Computed values

According to PBEsol ΔSCF on r²SCAN geometries, an Al atom (bonded to 3 O at 1.73 to 1.78 Å and 1 N at 1.84 Å; bonded to the added N; 3.0 Å into the amorphous Al2O3 from the electrode's outer plane) at N on O's site (1.2 Å outside the electrode's outer plane) in a stack of W(110)/amorphous Al2O3/W(110) with an excess of 6.2 O atoms nm⁻² (remark: atoms' shifts narrowly missed their lab check; one small model of the interface; the stack has a lower, rebuilt form; the oxide's binding energies are probably too high) has an Al 2p BE (vs. EF, calibrated to one measured line) of 74.35 eV.

At the LAK ΔSCF on r²SCAN geometries level, an Al atom (bonded to 5 O at 1.84 to 2.15 Å and 1 N at 2.00 Å; 1.9 Å into the amorphous Al2O3 from the electrode's outer plane) in a stack of TaN(001)/a-Al2O3/TaN(001) stack (remark: atoms' shifts narrowly missed their lab check; one small model of the interface; the stack has a lower, rebuilt form; the oxide's binding energies are probably too high) shows an Al 2p BE (vs. EF, calibrated to one measured line) of 75.41 eV.

According to LAK ΔSCF on r²SCAN geometries, an added Al atom (bonded to 1 O at 1.78 Å and 4 N at 1.93 to 2.23 Å; in the electrode's outer plane) at Al on Ta's site (in the electrode's outer plane) in a stack of metal-insulator-metal stack (amorphous HfO2, TaN(001) electrodes, O excess of 4.8 atoms/nm²) (remark: atoms' shifts narrowly missed their lab check; one small model of the interface; the stack has a lower, rebuilt form; the oxide's binding energies are probably too high) has an Al 2p BE (vs. EF, calibrated to one measured line) of 74.81 eV.

According to r²SCAN ΔSCF on HSE06 geometries, an added Al atom (bonded to 4 O at 1.75 to 1.85 Å; 0.9 Å into the orthorhombic Hf0.5Zr0.5O2 from the interface) at an O vacancy with 2 Al in place of Zr and Hf beside it (charge 0; 1.2 Å into the orthorhombic Hf0.5Zr0.5O2 from the interface) in a stack of o-Hf0.5Zr0.5O2(100)/a-SiO2 heterostructure (remark: atoms' shifts narrowly missed their lab check; one small model of the interface; the alloy is an ordered stand-in) has a core-level Al 2p binding energy (from the valence band maximum of orthorhombic Hf0.5Zr0.5O2, calibrated to one measured line) of 72.47 eV.

At the r²SCAN ΔSCF level, the mean line of the regular Al atoms 3 to 5.5 Å from the metal in the amorphous Al2O3 in a stack of Mo(110)/a-Al2O3/Mo(110) (remark: one small model of the interface; the stack has a lower, rebuilt form; the oxide's binding energies are probably too high) shows an Al 2p BE (vs. EF, calibrated to one measured line) of 75.29 eV.